First-principles data

Cu₂BiYTe₄ (P2/m, No. 10) by PBEsol (remark: doubtful) → CBM effective mass 0.50 m₀
Nb4ZrSTe9 (Cm) by r2SCAN → electronic density of states near the Fermi level (within about 0.4 eV) 0.396 states/eV per atom
FeCoIn (P3m1) by PET-OMat-S (machine-learned potential) → cell volume per atom 14.1 Å³ per atom
Pd₈CeLa₃Cd₄ (R3̄m, No. 166) by PBEsol → cell volume per atom 21.0 Å³ per atom